First-principles data

## m-phase HfO2 (P21/c) with a titanium content of 12.5% of all cations, stress-free, one quasi-random Hf28Ti4O64 cell
r²SCAN+rVV10 results
average QTAIM atomic charge of Ti: 2.35 e
average QTAIM atomic charge of Hf: 2.72 e
average QTAIM atomic charge of O: -1.34 e

## amorphous HfO2 with 6.7 OH/nm², reaction O-H* + MoCl5 → O-MoCl4* + HCl at a full inhibitor layer of aniline (bound by aniline + OH* → C6H6N* + H2O; 4.2 per nm²), less one molecule per cell,, 1.19 nm² cell
optB88-vdW//r²SCAN+rVV10 results
remark: not checked against measurements; one patch of a glass that a learned potential made
transition-state energy relative to the separated reactants: -0.79 eV
ΔE‡ (from the adsorbed state): 0.79 eV
ΔE‡ shift of the TS level by the inhibitor (inhibited − uninhibited, best site on each): 1.09 eV

## reaction AlH3(N(CH3)3)* → AlH3* + N(CH3)3* on Al/Ni-terminated NiAl(110) precovered with 6.4 Cl per nm², 0.94 nm² cell
harmonic transition-state theory on rev-vdW-DF2 results
remark: this method missed its lab check on clean surfaces' barriers; the search may have missed a lower arrangement of the layer; only an estimate, as no saddle converged; may be too fast, as any rise to the separated fragments isn't counted
log₁₀ of the reaction probability per gas-surface collision at 300 °C, without blocking by the layer: 0.0

## NH on an otherwise clean Co(0001) surface, coverage 1.19 per nm², intact
rev-vdW-DF2 results
remark: the same calculation in r2SCAN+rVV10 missed its lab check
adsorbate binding energy E_b (more negative = stronger binding): -4.80 eV

## oxygen-vacancy–nitrogen complex near the interface of an amorphous Al2O3 film on amorphous InGaZn4O7, 1.0 Å into the amorphous InGaZn4O7 from interface 1
hybrid DFT (HSE06) results
remark: one site in one model
total spin magnetization in charge state +1: 0.00 μB
shortest bond length of the N atom, to O, charge state +1: 1.422 Å
IAO atomic charge of N for the defect in charge state +1: -0.65 e

## H diffusion along the Σ5(210)[001] STGB in fcc Rh
RPBE results
remark: the same calculation in r2SCAN missed its lab check
Arrhenius activation energy for diffusion along [001], including any point-defect formation term: 0.29 eV
Arrhenius activation energy for diffusion along [1-20], including any point-defect formation term: 0.36 eV
minimum activation energy over directions, referenced to bulk diffusion: -0.09 eV
minimum Q_gb plus segregation energy, relative to lattice diffusion: -0.47 eV

## gas-phase reaction ZrF4(AsH3)⁻ → ZrF4⁻ + AsH3
ωB97M-V//ωB97X-D3(BJ) results
remark: not checked against measurements
ΔE of dissociation at 0 K: 0.06 eV

## the gas-phase dissociation SbH2(OiPr) → SbH2 + OiPr
B2GP-PLYP-D3(BJ)//ωB97X-D3(BJ) results
remark: not checked against measurements
BDE at 0 K: 2.82 eV

## F adatom on Ru(0001) precovered with 11.8 O atoms per nm², 1.02 nm² cell
RPBE//rev-vdW-DF2 results
remark: the same calculation in rev-vdW-DF2 missed its lab check on clean surfaces
adsorption energy ΔE_ads (exothermic negative): -2.99 eV
change in adsorption energy relative to the clean surface (positive = weaker binding): 0.75 eV

## isolated neutral O–Si atom pair, lowest electronic state found, the interaction energy over the bare nuclei's repulsion
scalar-relativistic r²SCAN results
remark: not checked against measurements
screening function at an interatomic distance of 0.1 Å: 0.526
screening function at an interatomic distance of 0.125 Å: 0.462
screening function at an interatomic distance of 0.15 Å: 0.410
screening function at an interatomic distance of 0.2 Å: 0.330
screening function at an interatomic distance of 0.25 Å: 0.267
screening function at an interatomic distance of 0.3 Å: 0.213

## MoSi2 [I4/mmm], free-standing 0.68 nm thick (110) film, 3 atomic layers, with 5.6 F atoms/nm² adsorbed in an ordered layer on the top face, 300 K, current along [1-1-1]
RPBE on rescaled r²SCAN geometries results
remark: not checked against measurements
conductance per unit width in the ballistic limit: 4.60 G₀/nm
ballistic conductance per unit cross-sectional area: 0.520 ×10¹⁵ S/m²
per-area ballistic conductance ratio (G/A)/(G/A)_bulk: 3.58
σ/σ_bulk in the constant relaxation time approximation with τ = τ_bulk: 2.10
ballistic conductance ratio G/G_clean (same crystallographic direction): 0.859

## gas-phase ion-pair formation e⁻ + GeHMe3 → GeHMe2⁺ + CH3⁻ + e⁻
CCSD(T)//ωB97X-D3(BJ) results
remark: not checked against measurements
thermodynamic threshold (T = 0 K): 10.16 eV

## tetragonal (P42/nmc) phase of HfO2 with cation-site La on 6.25% of cation sites and anion-site F on 3.12% of anion sites, stress-free, one quasi-random Hf30La2O62F2 cell
r²SCAN+rVV10 results
remark: not checked against measurements; the tetragonal cell is distorted, and is tetragonal only on average
average high-frequency dielectric constant ε_∞: 4.68

## the reaction Ti(N(CH3)2)2Cl2* → Ti(N(CH3)2)2Cl* + Cl* on N/Ti-terminated TiN(100)
rev-vdW-DF2 results
remark: this method missed its lab check
activation energy (E_a) relative to the adsorbed reactant state: 1.12 eV
apparent activation energy relative to the gas-phase reactant: -2.26 eV

## Ge(SiH3)3-H + H2O2 reaction (aqueous Ge-H oxidation, cluster model of SiGe), 3 further explicit waters, etchant at 1 mol/L, one-step oxidation
ωB97M-V/SMD//B3LYP-D4 results
remark: this method missed its lab check
electronic energy of the entrance-channel complex relative to the separated-reactant asymptote: -20.7 kJ/mol
E_elec(PC) rel. to isolated reactants: -383.6 kJ/mol

## α-cristobalite SiO2 (101) with silanol number α_OH = 4.9 nm⁻² (single silanols), C atom (in C7H13N2Zr; bonded to 3 H and N; one of 2 alike) of the adsorbed product of the step O-Zr(C5H5)(NMe2)2* + NH3 → O-Zr(C5H5)(NH2)(NMe2)* + HNMe2 (earlier: ZrCp(NMe2)3 binds at O-H and loses NMe2 as HNMe2), coverage 0.61 per nm²
r²SCAN ΔSCF on r²SCAN+rVV10 geometries results
remark: its lab check passed, but had no case like this; the product may have lower forms
C 1s binding energy (referenced to the vacuum level of the adsorbate-free surface, calibrated to one measured line): 291.28 eV

## first intermediate in the cleavage of the Ge–O bond of the GeO2 cluster model GeCl(OH)2-OGeH3 by H3PO4 in aqueous solution, 3 further explicit waters, etchant at 1 mol/L, associative path; at this point: adduct
ωB97M-V/SMD//B3LYP-D4 results
Wiberg bond order between the central Ge and the leaving O: 0.72
IAO charge on the central Ge atom: 1.61 e
partial charge on the leaving oxygen from intrinsic atomic orbital analysis: -0.90 e

## HfN [Fm-3m], Al_Hf
DFT (r2SCAN) results
q_Bader(Al): 2.52 e
Al site moment, m(Al): 0.0 μB
defect relaxation volume: -5.0 Å³
closest Al-N contact: 2.12 Å

## AlCl/W(110), 1.14 nm² cell
r²SCAN+rVV10//rev-vdW-DF2 results
remark: not checked against measurements; lies above a mixture of thinner and denser layers in rev-vdW-DF2
average E_ads at 3.5 adsorbates/nm², negative for exothermic adsorption: -3.56 eV
average E_ads at 5.3 adsorbates/nm², negative for exothermic adsorption: -3.60 eV
average E_ads at 11.4 adsorbates/nm², negative for exothermic adsorption: -3.33 eV

## O vacancy in the vicinity of the a-SiO2/a-HfO2 interface, 0.8 Å into the amorphous SiO2 from interface 1, total charge +2, reaction: H in the O vacancy + H on a nearby anion → the vacancy + H2
HISS results
remark: one path at one site in one model; an end point may not be fully relaxed; may include a change elsewhere in the stack; more than one step, with one saddle converged; the path dips below its start; the reactants have a lower arrangement; not checked against measurements
forward activation energy: 0.38 eV

## the gas-phase dissociative ionization e⁻ + SeCl(NH2) → Se(NH2)⁺ + Cl + 2 e⁻
r²SCAN-D4//ωB97X-D3(BJ) results
remark: not checked against measurements
thermodynamic threshold (T = 0 K): 11.21 eV

## amorphous In-Ga-Zn oxide (In:Ga:Zn = 3:1:2), O atom (bonded to 1 In, 1 Ga and 1 Zn; 3.77 Å from the defect) at interstitial H (charge +1; as a hydroxyl; nearest metals In at 2.6 Å, In at 2.7 Å, In at 2.7 Å, Zn at 2.9 Å and Ga at 3.0 Å)
DFT (r2SCAN) results
remark: such values missed their lab check; a learned potential made the glass; the structure isn't a minimum in HSE06
oxygen-17 quadrupolar coupling C_Q: 4.84 MHz
quadrupolar asymmetry: 0.60

## rhombohedral Sb2Te3 [R-3m], interstitial Ti
hybrid DFT (HSE06) results
remark: this charge state isn't settled
nearest-neighbour Ti–Te distance, charge state +3: 2.80 Å
nearest-neighbour Ti–Te distance, charge state +2: 2.89 Å

## Mo3Si [Pm-3n], (210) face, outer planes as cut: Mo/Si/Mo/Mo4Si at depths of 0.0/0.5/1.1/1.6 Å
RPBE//rev-vdW-DF2 results
remark: not checked against measurements
surface energy (at mid-range chemical potentials): 2.47 J/m²

## a shorted capacitor of polar (Pca21) ZrO2 (001) between WSi2(110) electrodes, 8 cation planes thick, tetragonal WSi2 strained to fit the film, abrupt single-domain model, polarization counted from cubic fluorite
r²SCAN+rVV10 results
remark: not checked against measurements
average out-of-plane polar displacement of cations relative to anions in the bulk: 0.29 Å

## wurtzite CoO(0001) with 5.7 bridging OH per nm² (a model of native cobalt oxide), reaction HfCl4 → HfCl3* + Cl* at a full inhibitor layer of aniline (bound by aniline + OH* → C6H6N* + H2O; 3.6 per nm²), 1.40 nm² cell
optB88-vdW//r²SCAN+rVV10 results
remark: not checked against measurements; from a constrained structure, not a true saddle; the constraint may raise the top; this method nearly closes the oxide's gap
transition-state energy relative to the separated reactants: -2.05 eV
ΔE‡ (from the adsorbed state): 0.51 eV
ΔE‡ shift of the TS level by the inhibitor (inhibited − uninhibited, best site on each): 0.50 eV

## freestanding (101)-oriented rutile SnO2 (P42/mnm) film 6 cation layers thick, with 1 × (O replaced by 2 Cl) on each face per 27 Å² cell
r²SCAN+rVV10 results
remark: not checked against measurements
average metal–oxygen bond distance for surface O bonded to 3 cations: 2.07 Å
average Bader charge of 3-fold coordinated surface O: -1.28 e

## amorphous Si3N4 surface with 4.3 NH2 nm⁻² and 4.3 NH nm⁻², reaction N-H* + SiMe3Cl → N-SiMe3* + HCl (SiMe3Cl = chlorotrimethylsilane), 1.16 nm² cell, gas at 10 Pa
transition-state theory on optB88-vdW//r²SCAN+rVV10 results
remark: r2SCAN+rVV10 missed its lab check on sticking probabilities; its edge-sharing tetrahedra may be unusually reactive; one patch of a glass that a learned potential made; the slab has a lower form
Arrhenius activation energy at 250 °C, relative to the adsorbed state: 0.93 eV
log k (base 10, k in s⁻¹) for the surface reaction from the adsorbed state at 250 °C: 1.5
base-10 logarithm of the reactive sticking coefficient, 250 °C: -9.3

## the gas-phase reaction [AlMe2Cl]2 → 2 AlMe2Cl
r²SCAN-D4//PBE0-D3(BJ) results
Δ_dissH(298 K): 130.6 kJ/mol

## perovskite polymorph of CdTiO3, stress-free, space group Pna21, pseudocubic axes a ≤ b ≤ c
DFT (PBEsol) results
remark: not checked against measurements
average polar shift of Ti in the a direction: 0.000 Å
polar displacement parallel to b averaged over titanium sites: 0.000 Å
average polar displacement of Ti along c: 0.099 Å

## CH3CH(CH)NCHCNC(CH2)CH2 adsorbed on Ni(111)
optB88-vdW//rev-vdW-DF2 results
remark: the same calculation in rev-vdW-DF2 missed its lab check
ΔE_form with CH4, NH3 and H2 gases as the energy reference: 8.41 eV

## the gas-phase dissociative electron attachment e⁻ + RhCl(CO)2 → Rh(CO)2⁻ + Cl
B2GP-PLYP-D3(BJ)//ωB97X-D3(BJ) results
remark: not checked against measurements
thermodynamic threshold (T = 0 K): 1.12 eV